We ran DFT (PBEsol) on chalcopyrite AgAlS₂ (-2% uniaxial strain along [001]) and found that its strain energy per atom is 0.913 meV atom⁻¹ and its σ (uniaxial, tension positive) is -0.689 GPa.

When rhombohedral YGaO₃ (#155) is calculated with r2SCAN meta-GGA, the volume per atom is 12.0 Å^3/atom.

We ran GAM on tetragonal In₄AlP₅ (#119) and found that its volume per atom is 25.0 Å^3/atom.

When tetragonal Rb₂TlPO₄ (#121) is calculated with HSE06 hybrid DFT, the volume per atom is 20.0 Å^3/atom.

We ran PET-OMat-S (machine-learned potential) on tetragonal LaAu₂ZnSi (#119) and found that its lowest optical phonon frequency at Γ (imaginary shown as negative) is 34.77 cm^-1.

When monoclinic HgIn₂SnI₄ (#12) is calculated with DFT (PBEsol) (remark: doubtful), the mean electronic dielectric constant ε∞ is 10.96 and the isotropically averaged refractive index n(λ → ∞) is 3.311.

We ran DFT (PBEsol) on trigonal InGaAlN₃ (#156) (remark: doubtful) and found that its mean electronic dielectric constant ε∞ is 6.681 and its isotropically averaged refractive index n(λ → ∞) is 2.585.

When monoclinic CsK₂Tl₃I₆ (#8) is calculated with r2SCAN meta-GGA, the formation enthalpy is -1.33 eV/atom.